Computed values

RPBE//rev-vdW-DF2 predicts that CH2CHCHCH2/θ-CuAl2(001) (Al-terminated) (remark: the same calculation in rev-vdW-DF2 missed its lab check on binding energies) has a harmonic free energy of adsorption at 10 Pa (200 °C) of 0.50 eV, a harmonic free energy of adsorption at 10 Pa (300 °C) of 0.80 eV and a harmonic free energy of adsorption at 10 Pa (400 °C) of 1.09 eV. r²SCAN+rVV10//rev-vdW-DF2 predicts that *CCHCHCHCCHC → *CCHCCHCHCC + *H over Ru(10-11) (remark: the same calculation in rev-vdW-DF2 missed its lab check) has an activation barrier from the adsorbed reactant of 0.88 eV. r2SCAN meta-GGA gives an O atom (bonded to 3 Ga and 1 Zn; to 3 Ga without the defect; 2.80 Å from the defect) at interstitial H (charge -1; as H on metal; nearest metals Ga at 1.6 Å, Zn at 1.8 Å, Zn at 2.8 Å, Ga at 2.9 Å and Ga at 2.9 Å) in a-Ga-Zn-O (cation ratio Ga:Zn = 1:2) (remark: such values missed their lab check; a learned potential made the glass; usually not the lowest form at this charge) a quadrupole coupling C_Q of ¹⁷O of 2.75 MHz and a field-gradient asymmetry η of 0.76. ωB97X-D3(BJ) gives gaseous SnBr (name: tin monobromide) a Sn-Br distance of 2.493 Å. harmonic transition-state theory on optB88-vdW//rev-vdW-DF2 gives the reaction chain-C6* → CCCCC* + C* on Ni/Si-terminated NiSi(111) (chain-C6: a chain of bare carbon atoms) (remark: the same calculation in rev-vdW-DF2 missed its lab check on barriers; the surface itself rearranges) a log10 of the forward rate constant in s⁻¹ (200 °C) of -3.7, a log10 of the forward rate constant in s⁻¹ (300 °C) of -0.4, a log10 of the forward rate constant in s⁻¹ (400 °C) of 1.8 and a log10 of the backward rate constant in s⁻¹ (300 °C, per site at unit coverages) of 0.2. r2SCAN meta-GGA predicts that Hf on Ta's site at the coherent twin boundary on (112) in Ta (Im-3m) (after sliding sideways from the ideal structure) has a Bader charge of Hf (on the site nearest the fault plane) of 0.93 e, a distance from Hf to its nearest atom (on the site nearest the fault plane) of 2.859 Å, a Bader charge of Hf (far from the fault) of 0.94 e, a distance from Hf to its nearest atom (far from the fault) of 2.917 Å and a relaxation volume (far from the fault) of 3.4 Å³. r²SCAN ΔSCF on r²SCAN+rVV10 geometries predicts that a surface Hf atom (bonded to 6 O, and to O of the adsorbate; 1.6 Å below the adsorbate-free surface's top heavy atom) beside intact adsorbed O3 on hydroxylated monoclinic HfO2 (-111) facet with 2.3 terminal OH and 2.3 μ-OH groups per nm² (surface coverage 0.76 nm⁻²) (remark: its lab check passed, but had no case like this; less sure for a transition metal in a compound) has a core-level Hf 4f7/2 binding-energy shift (relative to the substrate's own line) of 0.39 eV, an initial-state part of the Hf 4f7/2 shift (relative to the substrate's own line) of 0.30 eV and a final-state (screening) part of the Hf 4f7/2 shift (relative to the substrate's own line) of 0.09 eV. PBEsol ΔSCF on r²SCAN+rVV10 geometries gives an N atom (in C6H18HfN3; bonded to 2 C and Hf; one of 3 alike) of the adsorbed product of the step Si-H* + Hf(NMe2)4 → Si-Hf(NMe2)3* + HNMe2 on 4H-SiC(0001), with one H on each top Si atom (coverage 1.02 per nm²) (remark: not checked against measurements; the product may have lower forms) a core-level N 1s binding-energy shift (relative to N bonded to 2 C and Hf in gaseous Hf(NMe2)4) of 0.30 eV. CCSD(T)//ωB97X-D3(BJ) gives the gas-phase dissociative electron attachment e⁻ + AlMe2(OSiH3) → AlMe2 + SiH3O⁻ (remark: not checked against measurements) a thermochemical threshold energy at 0 K of 2.74 eV. optB86b-vdW gives a stack of two identically oriented GaS monolayers with a lateral offset midway between those of AbbA BccB and AbbA CaaC (stacking notation starts at the bottom, capitals mark anions) (remark: not checked against measurements; sensitive to the choice of valence shells) an energy relative to AbbA BccB stacking of 13.56 meV per unit cell and an interlayer spacing between the facing atomic planes of 3.233 Å. B2GP-PLYP-D3(BJ)//ωB97X-D3(BJ) predicts that the fragmentation of gaseous TiF2(OH) into TiF2 and OH⁻ upon electron capture (remark: not checked against measurements) has a thermochemical threshold energy at 0 K of 3.44 eV. LC-ωPBE-D3(BJ)/SMD//B3LYP-D4 with no outer waters and a literature proton hydration energy gives the acid dissociation [CrF3(H2O)3] ⇌ [CrF3(OH)(H2O)2]⁻ + H⁺ in water (remark: the same calculation in ωB97M-V/SMD missed its lab check; the method's mean absolute error on like measurements is 4.1 log units; a structure keeps a stray imaginary mode) a pKa at 25 °C of 9.2. r²SCAN+rVV10 predicts that SiH3 bound to hydroxylated α-Al2O3(0001), areal density of bridging OH 15.3/nm² (intact molecule, surface coverage 0.73 nm^-2) has a deformation energy of the surface of 0.01 eV, a deformation energy of the adsorbate of 0.00 eV, an interaction energy of the deformed adsorbate and surface of -0.31 eV, a nonlocal dispersion term of the adsorption energy of -0.15 eV, a zero-point energy change on adsorption of 0.05 eV and a highest harmonic wavenumber of the adsorbate of 2229 cm-1. HSE06-D3(BJ)//r²SCAN+rVV10 predicts that the reaction O-H* + SiMe3(NHSiMe3) → O-SiMe2(NHSiMe3)* + CH4 (first ligand exchange) on amorphous SiO2 surface with 4.1 OH groups per square nanometer (slab area 1.45 nm² per cell) (remark: not checked against measurements; one patch of a glass that a learned potential made) has an adsorption energy before reaction (negative if bound) of -1.31 eV, a reaction energy (from the separated reactants to the separated products) of -1.91 eV, a reaction energy (from the separated reactants to the separated products, at the best site found) of -2.29 eV, a reaction energy (from the separated reactants to the adsorbed products, before desorption) of -2.18 eV and a desorption energy of the gaseous product of 0.27 eV. rev-vdW-DF2 predicts that Re2(CO)10 in solid form (molecular crystal in the C2/c structure, primitive cell of 2 formula units) has a mean Re-C bond length of 1.986 Å, a mean Re-Re bond length of 3.093 Å, a shortest intermolecular O-C contact of 3.04 Å, a shortest intermolecular C-C contact of 3.55 Å, a shortest intermolecular O-O contact of 3.02 Å and a shortest intermolecular Re-O contact of 4.03 Å. PBE0-D3(BJ)//ωB97X-D3(BJ) predicts that the gas-phase ion-pair formation e⁻ + Mo(iPrCp)H → Mo(iPrCp)⁺ (rearranged) + H⁻ + e⁻ (remark: not checked against measurements; a ground state's spin is unsure) has a thermochemical threshold energy at 0 K of 7.96 eV.